First-principles data

MnNb2Si6 (C222, orthorhombic) (+1% biaxial strain in the (001) plane) was studied in GGA-PBE, where its net magnetization equals 0.10 μB/atom.
Within GGA-PBE, FeCa2SbO6 (P21/m, monoclinic) (at 1.5 GPa) (remark: not the ground state) is found to have a net magnetization of 0.46 μB/atom.
Ni6GaAl (P4/mmm) (at 1.5 GPa) was studied in r²SCAN, where its net magnetization equals 0.22 μB/atom.
MgCuZn2O4 (Cm) was studied in GGA-PBE, where its net magnetization equals 0.12 μB/atom.
CuAg3Co2 (P2/m, monoclinic) (at 4.5 GPa) was studied in GGA-PBEsol, where its net magnetization equals 0.55 μB/atom.
Within r²SCAN, ReSnSe4 (P2/m, monoclinic) is found to have a net magnetization of 0.23 μB/atom.
Within GGA-PBEsol, CrFeO3 (R32) is found to have a net magnetization of 0.00 μB/atom.
L12 FeNi3 (Pm-3m, cubic) (+2% biaxial strain in the (001) plane) was studied in GGA-PBEsol, where its net magnetization equals 1.17 μB/atom. As measured, unstrained FeNi3 (Cu3Au type, Pm-3m) has a saturation moment per atom of 1.2 μB (0 K, ordered state).
O3-type CrNaS2 (-3% biaxial strain in the (0001) plane) was studied in r²SCAN, where its net magnetization equals 0.75 μB/atom.
Pt2PdFe (P4/mmm, tetragonal) was studied in revTPSS (remark: not the ground state), where its net magnetization equals 1.11 μB/atom.
Within PBE+rVV10L, CoRu3 (Imm2, orthorhombic) (+1.5% uniaxial strain along [010]) is found to have a net magnetization of 0.17 μB/atom.
AuRuV2O7 (C2) was studied in optB88-vdW, where its net magnetization equals 0.09 μB/atom.
Within GGA-PBE, PtNi (R-3m, rhombohedral) (+2.4% uniaxial strain along [0001]) is found to have a net magnetization of 0.52 μB/atom. Experiment gives unstrained PtNi (disordered, Fm-3m) a saturation moment per atom of 0.25 μB (disordered, vibrating sample magnetometer).
Within LDA, VMoTe2Se2 (P3m1, trigonal) (+1% biaxial strain in the (0001) plane) is found to have a net magnetization of 0.12 μB/atom.
FeZn5O6 (Cm) was studied in HSE, where its net magnetization equals 0.34 μB/atom.
Within optB88-vdW, shandite-type Sn2Co3S2 is found to have a net magnetization of 0.14 μB/atom. Experimentally, it has a saturation moment per atom of 0.124 μB (shandite, single crystal).
Al4AuMn (I422, tetragonal) was studied in optB88-vdW, where its net magnetization equals 0.34 μB/atom.
Within LDA, Cu5Ag2Co (P3m1, trigonal) (-2.25% uniaxial strain along [1-100]) is found to have a net magnetization of 0.21 μB/atom.
Within revPBE, Fe2W Laves phase (remark: doubtful) is found to have a net magnetization of 0.37 μB/atom.
Within LDA, CuIn2Al3O8 (Cm) is found to have a net magnetization of 0.00 μB/atom.
Within PBE+U, Na4Li2FeO4 (P42/nmc) is found to have a net magnetization of 0.36 μB/atom.
Within LAK, EuCO3 (R3m) (at 12 GPa) is found to have a net magnetization of 1.40 μB/atom.
Within PBE+U, Sr3CaNi2O6 (Cm) is found to have a net magnetization of 0.00 μB/atom.
NiP2F12 (I-42d) was studied in PBE+U, where its net magnetization equals 0.13 μB/atom.